Simulation summary

Compound; Symmetry; Case; Theory; Result
Mg-Ir-Ag compound Mg3Ir2Ag; P4/mmm; -; BEEF-vdW; electronic density of states near the Fermi level (within about 0.2 eV) 0.329 states/eV per atom
Ti-W-Ni compound Ti2WNi; Fm-3m; +1.5% strain applied along the [001] axis; TM; "electronic density of states near the Fermi level (within about 0.2 eV) 0.498 states/eV per atom; ⟨v_F⟩ 3.032 10⁵ m/s; strain energy E_s 1.853 meV per atom; longitudinal stress in uniaxial tension (+) or compression (−) 2.911 GPa"
LuNOZn; P4/mmm; -; GGA-PBEsol; "electronic density of states near the Fermi level (within about 0.2 eV) 0.023 states/eV per atom; Hill shear modulus 109.6 GPa; Young's modulus (Voigt–Reuss–Hill average) 271.4 GPa; C11 283.2 GPa; C12 70.77 GPa; C13 117.8 GPa"
Ti-Sn compound Ti3Sn; Pm-3m; -; BEEF-vdW; "electronic density of states near the Fermi level (within about 0.2 eV) 1.547 states/eV per atom; ⟨v_F⟩ 1.941 10⁵ m/s"
Sc-Co-Zn compound ScCo4Zn; F-43m; +3% strain applied along the [111] axis; r²SCAN+rVV10; "electronic density of states near the Fermi level (within about 0.2 eV) 0.914 states/eV per atom; near-E_F spin polarization -51.94 %; max. atomic spin moment m_s 1.759 Bohr magnetons; strain energy E_s 4.912 meV per atom; longitudinal stress in uniaxial tension (+) or compression (−) 4.412 GPa"
barium zinc germanide (BaZnGe); P63/mmc; under biaxial strain of +2.4% in the (0001) plane; GGA-PBEsol; "electronic density of states near the Fermi level (within about 0.2 eV) 0.213 states/eV per atom; strain energy E_s 8.518 meV per atom; mean biaxial stress (tension positive) 2.092 GPa"
Zr-Cu compound Zr3Cu2; I4/mmm; -; r²SCAN+SOC; electronic density of states near the Fermi level (within about 0.2 eV) 0.736 states/eV per atom
tin carbide (Sn5C); P3m1; -; vdW-DF; electronic density of states near the Fermi level (within about 0.2 eV) 0.299 states/eV per atom
Nb-Ti compound NbTi; Cmmm; lattice parameters set to NbAl values; HSE12; "electronic density of states near the Fermi level (within about 0.2 eV) 0.986 states/eV per atom; ⟨v_F⟩ 4.919 10⁵ m/s"
titanium gold carbide (Ti2AuC); R3m; -; rev-vdW-DF2; "electronic density of states near the Fermi level (within about 0.2 eV) 0.994 states/eV per atom; ⟨v_F⟩ 1.716 10⁵ m/s"
Ba-Ca compound Ba3Ca; Pm-3m; lattice parameters set to Ba3Sr values; HSE; "electronic density of states near the Fermi level (within about 0.2 eV) 1.144 states/eV per atom; ⟨v_F⟩ 2.782 10⁵ m/s"
vanadium oxide (VO); P4/nmm; under +2.25% shear between [100] and [001]; r²SCAN-L; "electronic density of states near the Fermi level (within about 0.2 eV) 0.707 states/eV per atom; ⟨v_F⟩ 3.461 10⁵ m/s; strain energy E_s -0.356 meV per atom; τ -0.068 GPa"
Ta3RuN4; P-3m1; on the lattice of Mo3RuN4; r²SCAN; electronic density of states near the Fermi level (within about 0.2 eV) 0.469 states/eV per atom
GeMoSiZr; Pmm2; lattice parameters set to TiMoSiGe values; GGA-PBEsol; electronic density of states near the Fermi level (within about 0.2 eV) 0.525 states/eV per atom
Ba2Au; P-3m1; +1.5% shear strain between [11-20] and [0001]; vdW-DF2; "electronic density of states near the Fermi level (within about 0.2 eV) 0.893 states/eV per atom; ⟨v_F⟩ 4.050 10⁵ m/s; strain energy E_s 0.184 meV per atom; τ 0.072 GPa"
Nb-W compound Nb2W5; R-3m; (0001) in-plane biaxial strain of +1%, no out-of-plane cell relaxation; r²SCAN+SOC; "electronic density of states near the Fermi level (within about 0.2 eV) 0.374 states/eV per atom; strain energy E_s 6.256 meV per atom; mean biaxial stress (tension positive) 5.936 GPa"
Au-Ag-Zn compound Au2AgZn; P4/mmm; P = 12 GPa; r²SCAN+SOC; "electronic density of states near the Fermi level (within about 0.2 eV) 0.252 states/eV per atom; ⟨v_F⟩ 11.91 10⁵ m/s"
W-Cu-Al compound WCuAl4; P4/mmm; -; DFT-LDA; electronic density of states near the Fermi level (within about 0.2 eV) 0.386 states/eV per atom
Mo2Ag2Cu; I4mm; -; GGA-PBEsol; "electronic density of states near the Fermi level (within about 0.2 eV) 0.686 states/eV per atom; Hill shear modulus 62.75 GPa; Young's modulus (Voigt–Reuss–Hill average) 169.7 GPa; C11 349.6 GPa; C12 96.98 GPa; C13 152.6 GPa"
AgGePSe; R3m; -; OFR2; "electronic density of states near the Fermi level (within about 0.2 eV) 0.178 states/eV per atom; ⟨v_F⟩ 3.479 10⁵ m/s"
Sc-Co compound Sc3Co; P63/mmc; -; r²SCAN; electronic density of states near the Fermi level (within about 0.2 eV) 1.415 states/eV per atom
CdMnP; P4/nmm; -; HSE; "electronic density of states near the Fermi level (within about 0.2 eV) 0.191 states/eV per atom; near-E_F spin polarization -56.99 %; max. atomic spin moment m_s 4.127 Bohr magnetons"
Sr-Al compound SrAl4; I4/mmm; lattice parameters set to SrMg4 values; r²SCAN+rVV10; electronic density of states near the Fermi level (within about 0.2 eV) 0.546 states/eV per atom
TaAlB; Cmcm; -; HSE; electronic density of states near the Fermi level (within about 0.2 eV) 0.256 states/eV per atom
W-Mo-Al-Pt compound W2Mo2Al3Pt; Cmm2; lattice parameters set to W2Mo2Ir3Pt values; r²SCAN; electronic density of states near the Fermi level (within about 0.2 eV) 0.526 states/eV per atom
NiCu3Al2; Cmmm; -; GGA-PBEsol; electronic density of states near the Fermi level (within about 0.2 eV) 0.372 states/eV per atom
copper indium telluride (Cu5InTe); P4/mmm; lattice parameters set to Ni5InTe values; WC; electronic density of states near the Fermi level (within about 0.2 eV) 0.277 states/eV per atom
Hf6TeSe3; Amm2; -; DFT-LDA; electronic density of states near the Fermi level (within about 0.2 eV) 0.342 states/eV per atom
L12 AlTi3; Pm-3m; -; r²SCAN; "electronic density of states near the Fermi level (within about 0.2 eV) 0.972 states/eV per atom; polarization-averaged intraband plasma energy 3.288 eV; ρ_0λ averaged over transport directions 12.30 10⁻¹⁶ Ω m²"
Y-Zn-Ga compound YZn2Ga2; I4/mmm; P = 3 GPa; r²SCAN; electronic density of states near the Fermi level (within about 0.2 eV) 0.228 states/eV per atom
ZrTi5O3; P31m; -; PBEsol+SOC; electronic density of states near the Fermi level (within about 0.2 eV) 0.364 states/eV per atom
scandium nickel silicide (ScNiSi); P-62m; -; GGA-PBEsol; "electronic density of states near the Fermi level (within about 0.2 eV) 0.371 states/eV per atom; Hill shear modulus 81.87 GPa; Young's modulus (Voigt–Reuss–Hill average) 207.0 GPa; C11 247.1 GPa; C12 79.20 GPa; C13 112.1 GPa"